{"formula": "Ag8Cr", "sg": "I4/mmm", "xc": "GGA-PBEsol", "ΔEf [eV/atom]": 0.14}
{"formula": "RbAlSi", "sg": "P-6m2", "xc": "MS2", "ΔEf [eV/atom]": -0.05}
{"formula": "TiSSe", "sg": "Pmn2_1", "xc": "rev-vdW-DF2", "remark": "doubtful: it includes the strain energy of another functional's geometry", "ΔEf [eV/atom]": -1.30}
{"formula": "CuAu2Si", "sg": "P4/mmm", "xc": "GGA-PBEsol", "ΔEf [eV/atom]": 0.03}
{"formula": "GaInAsSb", "sg": "P-4m2", "xc": "PET-OMat-S (machine-learned potential)", "ΔEf [eV/atom]": -0.17}
{"formula": "Zn2SrRbKSe4", "sg": "Cm", "xc": "r2SCAN+D4", "remark": "doubtful: it includes the strain energy of another functional's geometry", "ΔEf [eV/atom]": -1.37}
{"formula": "Al3Zn2Mg", "sg": "Cmmm", "xc": "HSE06 hybrid DFT", "ΔEf [eV/atom]": 0.03}
{"formula": "Mg3Cd5S8", "sg": "R3m", "xc": "GGA-PBEsol", "ΔEf [eV/atom]": -0.93}
{"formula": "LuCaNaH6", "sg": "P-6", "xc": "r2SCAN+SOC", "ΔEf [eV/atom]": -0.62}
{"formula": "Sn4Pd3", "sg": "C2/m", "xc": "DFT-LDA", "remark": "doubtful: it includes the strain energy of another functional's geometry", "ΔEf [eV/atom]": -0.50}
{"formula": "Zn5CdCaSe7", "sg": "R3m", "xc": "HSE06 hybrid DFT", "remark": "doubtful: it includes the strain energy of another functional's geometry", "ΔEf [eV/atom]": -0.97}
{"formula": "In2Al2AsBi3", "sg": "R3m", "xc": "OFR2", "remark": "doubtful: it includes the strain energy of another functional's geometry", "ΔEf [eV/atom]": -0.07}
{"formula": "ZnCN2", "sg": "R-3m", "xc": "RPA@r2SCAN", "ΔEf [eV/atom]": -0.01}
{"formula": "MgCa2BaSi2O8", "sg": "P-3", "xc": "DFT-LDA", "ΔEf [eV/atom]": -3.47}
{"formula": "Ga5PAsSb3", "sg": "Imm2", "xc": "N12", "remark": "doubtful: it includes the strain energy of another functional's geometry", "ΔEf [eV/atom]": -0.19}
{"formula": "Sc2Y2CSb2", "sg": "I4/mmm", "xc": "GGA-PBEsol", "ΔEf [eV/atom]": -1.01}
{"formula": "ordered CdSe0.75Te0.25", "sg": "R3m", "xc": "BEEF-vdW", "ΔEf [eV/atom]": -0.57}
{"formula": "Cr3Si-type V3As", "xc": "RPA@r2SCAN", "ΔEf [eV/atom]": -0.50}
{"formula": "InAuPtBa", "sg": "R3m", "xc": "GGA-PBEsol", "ΔEf [eV/atom]": -0.60}
{"formula": "IrNb", "sg": "Cmmm", "xc": "GGA-PBEsol", "ΔEf [eV/atom]": -0.50}
{"formula": "In5PN2Sb2", "sg": "C2/m", "xc": "HSE06 hybrid DFT", "ΔEf [eV/atom]": 0.32}
{"formula": "Zn2Si", "sg": "Fm-3m", "xc": "r2SCAN+D3(BJ)", "ΔEf [eV/atom]": 0.11}
{"formula": "MgScBa", "sg": "Imma", "xc": "vdW-DF2", "ΔEf [eV/atom]": 0.07}
{"formula": "Ti2ZrS5Se", "sg": "P3m1", "xc": "rVV10", "ΔEf [eV/atom]": -1.45}
{"formula": "ZnNa2KH5", "sg": "Immm", "xc": "optB88-vdW", "remark": "doubtful: it includes the strain energy of another functional's geometry", "ΔEf [eV/atom]": -0.19}
{"formula": "BiAgLi2F6", "sg": "R3", "xc": "GGA-PBEsol", "ΔEf [eV/atom]": -2.30}
{"formula": "GaSbO4", "sg": "F-43m", "xc": "HSE06 hybrid DFT", "ΔEf [eV/atom]": -1.38}
{"formula": "TiNb4CN4", "sg": "P-6m2", "xc": "r2SCAN-L", "ΔEf [eV/atom]": -1.16}
{"formula": "Pb2Se3", "sg": "R-3m", "xc": "DFT-LDA", "ΔEf [eV/atom]": -0.29}
{"formula": "GaIr2Mo", "sg": "P4/mmm", "xc": "WC", "remark": "doubtful: it includes the strain energy of another functional's geometry", "ΔEf [eV/atom]": -0.39}
{"formula": "Al3CuMg3Ge2", "sg": "P-62m", "xc": "SCAN+rVV10", "remark": "doubtful: it includes the strain energy of another functional's geometry", "ΔEf [eV/atom]": -0.22}
{"formula": "Al4Li4SiGe3", "sg": "P-43m", "xc": "GGA-PBEsol", "ΔEf [eV/atom]": -0.28}